DFT results

- RuCl(CO)* dissociation into RuCl* and CO* on the Al/Ru-terminated RuAl(110) surface: rev-vdW-DF2 (remark: the barrier may be too low, as DFT didn't follow the whole path; an earlier saddle may be higher) breaking Ru-C bond distance at the TS 2.66 Å, imaginary frequency of the transition state (magnitude, rigid slab) 47 cm⁻¹, net charge on the adsorbate at the saddle point (Bader partitioning) -1.03 e, ΔZPE‡ (forward) 0.00 eV
- reaction RuCl2(CO)3* → RuCl2(CO)2* + CO* on Ru/Si-terminated CsCl-type RuSi(110) precovered with 10.3 H per nm², lateral cell area: 0.97 nm²: rev-vdW-DF2 breaking Ru-C bond distance at the TS 2.84 Å, imaginary frequency of the transition state (magnitude, rigid slab) 15 cm⁻¹, net charge on the adsorbate at the saddle point (Bader partitioning) -0.93 e, ΔZPE‡ (forward) 0.01 eV
- reaction Ru(EtCp)(dmpd)* → Ru(EtCp)* + dmpd* on Ru(10-15) precovered with 5.9 NH per nm², 1.69 nm² cell, dmpd: 2,4-dimethylpentadienyl: rev-vdW-DF2 (remark: the layer rearranges into a higher form than its reference, and a lower one may exist; the search may have missed a lower arrangement of the layer) breaking Ru-C bond distance at the TS 3.23 Å, imaginary frequency of the transition state (magnitude, rigid slab) 30 cm⁻¹, net charge on the adsorbate at the saddle point (Bader partitioning) -0.44 e, ΔZPE‡ (forward) 0.00 eV